{"compound": "Cu3Au-type PtCu3", "method": "rev-vdW-DF2", "electronic DOS in a window of about ±0.4 eV centered on the Fermi energy [states/eV per atom]": 0.469}
{"compound": "tetragonal LaZrPb", "space_group": "P4/nmm", "method": "GGA-PBEsol", "electronic DOS in a window of about ±0.4 eV centered on the Fermi energy [states/eV per atom]": 1.252, "maximum zone-centre vibrational frequency of the computational cell [1/cm]": 180.3}
{"compound": "orthorhombic MgZn", "space_group": "Cmmm", "method": "HSE06 hybrid DFT", "remark": "doubtful: the k-mesh, or the interpolation on it, may be too coarse", "electronic DOS in a window of about ±0.4 eV centered on the Fermi energy [states/eV per atom]": 0.282}
{"compound": "trigonal Pb2Be4S3Se3", "space_group": "P3m1", "method": "r2SCAN meta-GGA", "electronic DOS in a window of about ±0.4 eV centered on the Fermi energy [states/eV per atom]": 0.205}
{"compound": "monoclinic FePtNi10", "space_group": "C2/m", "system": "uniaxial [010] strain of -1.6%", "method": "MGGAC", "electronic DOS in a window of about ±0.4 eV centered on the Fermi energy [states/eV per atom]": 0.710, "spin polarization near EF [%]": -61.40, "largest atomic spin magnetic moment [Bohr magnetons]": 3.262}
{"compound": "monoclinic TaNbPt2Pd8", "space_group": "C2/m", "method": "r2SCAN meta-GGA", "electronic DOS in a window of about ±0.4 eV centered on the Fermi energy [states/eV per atom]": 0.602}
{"compound": "tetragonal TaNbCo4Al6", "space_group": "I4/mmm", "method": "optPBE-vdW", "electronic DOS in a window of about ±0.4 eV centered on the Fermi energy [states/eV per atom]": 0.541}
{"compound": "monoclinic ReMo2S3Se2Te", "space_group": "Cm", "method": "vdW-DF3-opt1", "electronic DOS in a window of about ±0.4 eV centered on the Fermi energy [states/eV per atom]": 0.507}
{"compound": "monoclinic Zr2NbVW2", "space_group": "C2/m", "method": "r2SCAN meta-GGA", "electronic DOS in a window of about ±0.4 eV centered on the Fermi energy [states/eV per atom]": 1.131, "maximum zone-centre vibrational frequency of the computational cell [1/cm]": 303.9, "alloy formation enthalpy from the Imma parent compounds ZrNbW and ZrVW [meV atom⁻¹]": 6.349}
{"compound": "tetragonal Ta4AlGe", "space_group": "I422", "method": "MS-B86bl", "electronic DOS in a window of about ±0.4 eV centered on the Fermi energy [states/eV per atom]": 0.613}
{"compound": "Pd4Cu2InSn", "space_group": "Cmmm", "method": "LAK", "electronic DOS in a window of about ±0.4 eV centered on the Fermi energy [states/eV per atom]": 0.307}
{"compound": "monoclinic Zr4Co4ZnAg", "space_group": "C2/m", "method": "r2SCAN meta-GGA", "remark": "doubtful: the cells may be in different spin or electronic states, so their differences needn't come from the stated change", "electronic DOS in a window of about ±0.4 eV centered on the Fermi energy [states/eV per atom]": 0.876, "maximum zone-centre vibrational frequency of the computational cell [1/cm]": 258.5, "alloy formation enthalpy from the Immm parent compounds Zr2Co2Ag and Zr2Co2Zn [meV atom⁻¹]": 19.95}
{"compound": "monoclinic Sr2MgAl3", "space_group": "Cm", "method": "GGA-PBEsol", "electronic DOS in a window of about ±0.4 eV centered on the Fermi energy [states/eV per atom]": 0.492, "Hill shear modulus [GPa]": 26.90, "E_VRH [GPa]": 66.18, "maximum zone-centre vibrational frequency of the computational cell [1/cm]": 282.6, "Poisson's ratio νH in the Hill approximation": 0.230, "longitudinal sound velocity vl (polycrystalline) [km s⁻¹]": 5.075}
{"compound": "orthorhombic FePtNi2", "space_group": "F222", "method": "GGA-PBEsol", "electronic DOS in a window of about ±0.4 eV centered on the Fermi energy [states/eV per atom]": 1.055, "spin polarization near EF [%]": -35.33, "maximum zone-centre vibrational frequency of the computational cell [1/cm]": 274.7, "largest atomic spin magnetic moment [Bohr magnetons]": 2.911}
{"compound": "orthorhombic ScNi2Zn", "space_group": "Immm", "method": "r2SCAN meta-GGA", "remark": "doubtful: the average over energy may be far from the value at the Fermi level itself, and can even change the other way", "electronic DOS in a window of about ±0.4 eV centered on the Fermi energy [states/eV per atom]": 0.644}
{"compound": "trigonal Pt5Se6Te4", "space_group": "P3m1", "system": "at 0.5 gigapascals", "method": "rVV10", "electronic DOS in a window of about ±0.4 eV centered on the Fermi energy [states/eV per atom]": 0.365}